Simulation summary

We ran r²SCAN on La3Pd7Cu2 (space group R-3m, No. 166) and found that its closest Pd–Cu contact distance is 2.59 angstrom, its nearest-neighbour spacing d(Pd–Pd) is 2.72 angstrom, its closest La–Pd contact distance is 3.13 angstrom and its closest La–Cu contact distance is 3.15 angstrom.
We ran r²SCAN on RbAc2NpO6(O2) (space group P2/m) and found that its nearest-neighbour spacing d(O–O) is 1.50 angstrom, its closest Np–O contact distance is 2.04 angstrom, its closest Ac–O contact distance is 2.49 angstrom and its closest Rb–O contact distance is 2.97 angstrom.
We ran r²SCAN on AuSe (space group C2/c) and found that its closest Au–Se contact distance is 2.49 angstrom.
When C5H7N5O6 (space group P-1, No. 2) is calculated with r2SCAN+rVV10, the closest H–O contact distance is 0.97 angstrom, the closest H–N contact distance is 1.03 angstrom, the closest C–H contact distance is 1.07 angstrom, the closest C–O contact distance is 1.23 angstrom, the closest O–N contact distance is 1.24 angstrom and the closest C–N contact distance is 1.32 angstrom.
When La8CoAu2 (space group C2/m) is calculated with r²SCAN, the closest La–Au contact distance is 3.03 angstrom and the closest La–Co contact distance is 3.06 angstrom.
When Tl2B2S5 (space group Cmcm) is calculated with r2SCAN+rVV10, the closest B–S contact distance is 1.78 angstrom and the closest Tl–S contact distance is 3.04 angstrom.
We ran r²SCAN on Zr2Co2Ni (space group Immm, No. 71) and found that its nearest-neighbour spacing d(Co–Co) is 2.24 angstrom, its closest Co–Ni contact distance is 2.45 angstrom and its closest Zr–Co contact distance is 2.57 angstrom.
When Fe3Co2Ir3 (space group Pmmm) is calculated with r²SCAN, the closest Fe–Ir contact distance is 2.50 angstrom, the closest Fe–Co contact distance is 2.51 angstrom and the closest Co–Ir contact distance is 2.61 angstrom.
We ran r²SCAN on FeNi3 (space group P-6m2, No. 187) and found that its nearest-neighbour spacing d(Fe–Fe) is 2.48 angstrom and its nearest-neighbour spacing d(Ni–Ni) is 2.48 angstrom.
When TbAl2Si2 (space group P-3m1, No. 164) is calculated with r²SCAN, the closest Al–Si contact distance is 2.49 angstrom and the closest Tb–Si contact distance is 2.97 angstrom.
When HgSn2I4 (space group R-3m, No. 166) is calculated with r2SCAN+rVV10, the closest Sn–I contact distance is 3.18 angstrom and the closest Hg–I contact distance is 3.84 angstrom.
We ran r2SCAN+rVV10 on K2Tl3Br5 (space group C2/m) and found that its closest Tl–Br contact distance is 3.15 angstrom and its closest K–Br contact distance is 3.34 angstrom.
When Li3SmTb2S6 (space group C2/m, No. 12) is calculated with r²SCAN, the closest Li–S contact distance is 2.71 angstrom, the closest Tb–S contact distance is 2.75 angstrom and the closest Sm–S contact distance is 2.79 angstrom.
When CaAu2Zn (space group Pnma) is calculated with r²SCAN, the closest Au–Zn contact distance is 2.59 angstrom and the closest Ca–Au contact distance is 3.04 angstrom.
We ran r2SCAN+U+rVV10 on RbCo2Cl6 (space group C2/c, No. 15) and found that its closest Co–Cl contact distance is 2.20 angstrom and its closest Rb–Cl contact distance is 3.29 angstrom.
We ran r²SCAN on Zn4Al5 (space group I4/mmm) and found that its nearest-neighbour spacing d(Zn–Zn) is 2.73 angstrom and its closest Zn–Al contact distance is 2.77 angstrom.
When Nb2Mo4Al3C3 (space group C2/c) is calculated with r²SCAN, the closest Mo–C contact distance is 2.10 angstrom, the closest Nb–C contact distance is 2.18 angstrom and the closest Mo–Al contact distance is 2.76 angstrom.
When La2Bi7O14 (space group P1) is calculated with r2SCAN+rVV10, the closest Bi–O contact distance is 2.06 angstrom and the closest La–O contact distance is 2.32 angstrom.
When C17H15ClO3S (space group P-1, No. 2) is calculated with r2SCAN+rVV10, the closest C–H contact distance is 1.08 angstrom, the closest C–O contact distance is 1.36 angstrom, the nearest-neighbour spacing d(C–C) is 1.37 angstrom, the closest O–S contact distance is 1.44 angstrom and the closest C–Cl contact distance is 1.75 angstrom.
When Ba2RhO5 (space group Pnma, No. 62) is calculated with r²SCAN, the closest Rh–O contact distance is 1.86 angstrom and the closest Ba–O contact distance is 2.69 angstrom.
When SrIr2Al9 (space group P6/mmm, No. 191) is calculated with r²SCAN, the closest Ir–Al contact distance is 2.35 angstrom and the closest Sr–Al contact distance is 3.59 angstrom.
We ran r²SCAN on Ti2Cr3Fe (space group R-3m, No. 166) and found that its nearest-neighbour spacing d(Cr–Cr) is 2.39 angstrom, its closest Cr–Fe contact distance is 2.45 angstrom and its closest Ti–Fe contact distance is 2.80 angstrom.
We ran r²SCAN on La3Ir2Ge3 (space group Cmcm, No. 63) and found that its closest Ir–Ge contact distance is 2.50 angstrom and its closest La–Ge contact distance is 3.12 angstrom.
We ran r²SCAN on Ti4CuAlN2 (space group P-6m2, No. 187) and found that its closest Ti–N contact distance is 2.07 angstrom, its closest Ti–Cu contact distance is 2.70 angstrom and its closest Ti–Al contact distance is 2.82 angstrom.